First-principles data

pristine platinum (111) substrate, reacted InMe3 (split into CH3In (on Pt) and 2 × CH3 (on Pt)), coverage = 0.94/nm2 / r²SCAN on r²SCAN+rVV10 geometries (remark: other products may be lower) / WF after adsorption: 4.66 eV
pristine rhodium (111) substrate, intact adsorbed CoCp2, coverage = 1.01/nm2 / r²SCAN on r²SCAN+rVV10 geometries (remark: partly dissociated, with a bond stretched by over 18%; includes a rearrangement of the slab) / WF after adsorption: 3.66 eV
(0001) surface of ruthenium with every fcc hollow occupied by one hydrogen atom, intact adsorbed SiH2, coverage = 0.99/nm2 / r²SCAN on r²SCAN+rVV10 geometries (remark: a bond of the surface opens) / WF after adsorption: 4.83 eV
pristine tungsten (110) substrate, reacted NbCl5 (split into Cl2Nb (on W) and 3 × Cl (on W)), coverage = 0.88/nm2 / r²SCAN on r²SCAN+rVV10 geometries (remark: other products may be lower) / WF after adsorption: 4.28 eV